* anti-ThCr2Si2-type La<sub>2</sub>BiO<sub>2</sub>, substitutional Ag on the Bi site, 1 in 5: DFT-PBEsol DOS within ~0.4 eV of E<sub>F</sub> 0.199 states/eV per atom
* Mo2Rh5Co in Amm2, neutral N interstitial, 32-atom cell: DFT (r2SCAN) DOS within ~0.4 eV of E<sub>F</sub> 0.718 states/eV per atom, degree of spin polarisation around E<sub>F</sub> 2.12 %, largest on-site spin moment 1.666 Bohr magnetons
* BaMnAl<sub>3</sub> in Pm-3m, No. 221, neutral Ba on the Al site, 40-atom cell: rMS-RPBEl (remark: doubtful) DOS within ~0.4 eV of E<sub>F</sub> 0.382 states/eV per atom
* Zr<sub>2</sub>NbMoS<sub>8</sub> in Imm2, No. 44: r2SCAN+rVV10 DOS within ~0.4 eV of E<sub>F</sub> 0.287 states/eV per atom
* Ta<sub>5</sub>AlSi<sub>2</sub> in Fmmm, No. 69, substitutional In on the Al site, 1 in 4: r2SCAN+SOC DOS within ~0.4 eV of E<sub>F</sub> 0.240 states/eV per atom
* AuCu<sub>3</sub> in P6<sub>3</sub>/mmc, No. 194: HISS DOS within ~0.4 eV of E<sub>F</sub> 0.237 states/eV per atom
* Zr<sub>3</sub>Co<sub>8</sub>Ni in Cm, No. 8, neutral Co monovacancy (site 3 of 4), 36-atom cell: BEEF-vdW DOS within ~0.4 eV of E<sub>F</sub> 1.300 states/eV per atom, degree of spin polarisation around E<sub>F</sub> -49.32 %, net μ<sub>spin</sub> per cell 21.51 Bohr magnetons, largest on-site spin moment 1.350 Bohr magnetons
* MgV4AlC2 in P-6m2: r2SCAN+rVV10+SOC DOS within ~0.4 eV of E<sub>F</sub> 0.614 states/eV per atom
* vacancy-ordered double perovskite K<sub>2</sub>RuBr<sub>6</sub>, neutral Ru monovacancy, 36-atom cell: SCAN+rVV10 (remark: doubtful: the run may have ended in a false, metastable or unconverged electronic or spin state) DOS within ~0.4 eV of E<sub>F</sub> 0.770 states/eV per atom, degree of spin polarisation around E<sub>F</sub> -31.04 %, net μ<sub>spin</sub> per cell 7.74 Bohr magnetons, largest on-site spin moment 1.783 Bohr magnetons
* Zr<sub>2</sub>Ir<sub>6</sub>B in P4/mmm, No. 123, substitutional W on the Zr site, 1 in 8: DFT-PBEsol DOS within ~0.4 eV of E<sub>F</sub> 0.400 states/eV per atom
* TaAu<sub>4</sub> in C2/m, No. 12, substitutional Cr on the Ta site, 1 in 6: DFT (r2SCAN) DOS within ~0.4 eV of E<sub>F</sub> 0.523 states/eV per atom, degree of spin polarisation around E<sub>F</sub> 5.61 %, net μ<sub>spin</sub> per cell 4.557 Bohr magnetons, largest on-site spin moment 3.957 Bohr magnetons
* ScCoH3 in Cmcm, neutral H vacancy (4-fold site), 40-atom cell: DFT (r2SCAN) (remark: doubtful: the average over energy may be far from the value at the Fermi level itself, and can even change the other way) DOS within ~0.4 eV of E<sub>F</sub> 0.207 states/eV per atom